First-principles data

With GGA-PBEsol, we obtain for the Ta-Nb-Co compound Ta4Nb4Co [I4/mmm, no. 139] a calculated E_gap of 0.00 eV.
Calculations on Cu2SiSe3 [Cmc21] with GGA-PBEsol yield a calculated E_gap of 0.52 eV.
Calculations on the (10-10) surface of TiNb2C [P63/mmc] (5.3 Å film) with HISS yield a calculated E_gap of 0.00 eV.
With r²SCAN, we obtain for the (101) surface of Ta2NbO6 [P42/mnm] (8.6 Å film) a calculated E_gap of 0.33 eV.
Calculations on the Hf-Zr-Sn compound HfZrSn [P4/nmm, no. 129] with N12 yield a calculated E_gap of 0.00 eV.
Calculations on hafnium zirconium iridium nitride (Hf2ZrIrN) [Cmcm, no. 63] with GGA-PBEsol yield a calculated E_gap of 0.00 eV.
With rev-vdW-DF2, we obtain for the (001) surface of CuIn2Sb2 [P21/c] (5.6 Å film) a calculated E_gap of 0.00 eV.
Calculations on a sheet of Sr2SeBr2 [R-3m] (3 layers) with rVV10 yield a calculated E_gap of 3.28 eV.
With GGA-PBEsol, we obtain for a (0 0 1) slab of titanium arsenide (Ti2As) [I4/mmm, no. 139] (7.0 Å film) a calculated E_gap of 0.00 eV.
Calculations on palladium copper silver antimonide (Pd6CuAg3Sb2) [Cm, no. 8] with HISS yield a calculated E_gap of 0.00 eV.
Calculations on a (0 1 0) slab of Ag2Cr2SiS6 [C2/m, no. 12] (15.4 Å film) with WC (remark: not the ground state) yield a calculated E_gap of 0.42 eV.
Calculations on a (1 0 1) slab of Mo-Ru-Al compound MoRu3Al2 [P4/mmm, no. 123] (8.5 Å film) with HSE yield a calculated E_gap of 0.00 eV.
With HSE, we obtain for copper aluminum silicide (Cu5Al2Si) [I4/mmm, no. 139] a calculated E_gap of 0.00 eV.
With HSE03, we obtain for a (1 0 0) slab of tantalum niobium tungsten silicide (TaNbWSi6) [Fmm2, no. 42] (9.2 Å film) a calculated E_gap of 0.00 eV.
Calculations on hafnium palladium sulfide (Hf2PdS6) [P-1, no. 2] with PBE0 yield a calculated E_gap of 2.22 eV.
Calculations on L12 Pt3Pb [Pm-3m] with vdW-DF2 yield a calculated E_gap of 0.00 eV.